Compound & Case & Theory & Remark & net areal density of Mo atoms added per cycle at 300 °C [atoms/nm²] \\
\hline
thermal ALD of molybdenum films on Mo(110) from MoCl4, with (CH3)2NNH2 as the second reactant & doses: 10 Pa for 2 s then 100 Pa for 10 s, with 5 s purges & a mean-field microkinetic model on r²SCAN+rVV10//rev-vdW-DF2 (worse than guessing on published processes) & this model missed its lab check; no growth of Mo, with solid C favoured; that may be false, as this functional puts deposition too far uphill & 0.00 \\